Task: estimate the PBEsol ΔSCF on r²SCAN geometries result for a Cu_{Hf} center in tetragonal hafnium orthosilicate (HfSiO4) (space group I41/amd, no. 141) (charge -3, atom: O with 1 Si at 1.60 Å, 1 Hf at 2.11 Å and 1 Cu at 2.18 Å, 2.2 Å from the defect) (remark: such values missed their lab check).
Answer: change in oxygen 1s binding energy from its perfect-crystal value -1.72 eV